crystal & space group & case & method & absorption edge at α = 10 μm⁻¹ [eV] & reflectance at 589 nm [%] & real refractive index (589 nm) & 589 nm extinction coefficient & real refractive index (193 nm) & 193 nm extinction coefficient \\
\hline
monoclinic RuCu$_2$O$_2$F$_4$ & C2/m & in the unit cell of RuAg$_2$O$_2$F$_4$ & SOGGA11-X & 3.157 & 21.26 & 2.712 & 0.000 & 1.579 & 0.571 \\
cubic CaGeSe$_2$ & Fd$\bar{3}$m & - & WC & 2.279 & 38.87 & 4.285 & 0.329 & 0.583 & 1.849 \\
tetragonal Cd$_2$Zn$_2$SeTe$_3$ & P$\bar{4}$m2 & - & evGW0@PBEsol & 2.698 & 24.72 & 2.955 & 0.240 & 1.831 & 2.162 \\
tetragonal Na$_2$CdSiSe$_4$ & I$\bar{4}$2m & - & DD-r2SCANH & 4.000 & 13.90 & 2.189 & 0.000 & 2.158 & 1.156 \\